Simulation summary

r2SCAN+D4 gives Al3S4 [P-43m] a theoretical Eg of 0.00 eV.
HSEsol gives tetragonal TaRu a theoretical Eg of 0.00 eV.
ωB97X gives Sb2Ga2SSe5 [Cm] (+1.5% uniaxial strain along [001]) a theoretical Eg of 5.22 eV.
DFT-HSE06 gives In4Al3P2As5 [R3m] a theoretical Eg of 1.25 eV.
BEEF-vdW predicts that PtAl4Ge [P4/mmm] has a theoretical Eg of 0.00 eV.
DFT-r2SCAN gives Nb6Au7 [R-3m] a theoretical Eg of 0.00 eV.
DFT-HSE06 gives LiScTe2 [Pnnm] a theoretical Eg of 1.18 eV.
DFT-HSE06 predicts that ordered Mg2Sn0.5Si0.5O4 [P3m1] has a theoretical Eg of 4.84 eV.
DD-RSH-CAM gives FeC6Ge2N6 [P-3] (at 1 GPa) (remark: doubtful: the cells may differ in a second way, such as a distortion that only some of them made, so their differences needn't come from the stated change) a theoretical Eg of 6.10 eV.
DFT-PBEsol predicts that BaSr2CaMg4Co4Sn8 [I4/mmm] has a theoretical Eg of 0.00 eV.
DFT-HSE06 gives fluorite-type FeSi2 (biaxial ε∥ = +1%, (111) plane) a theoretical Eg of 0.00 eV. When unstrained FeSi2 (Cmce) is measured, the band gap is 0.88 eV (thermal gap extrapolated to 0 K, intrinsic range, resistivity vs temperature).
PBE0@PBE predicts that TeI4 [I41/amd] (+0.75% uniaxial strain along [001]) has a theoretical Eg of 3.06 eV.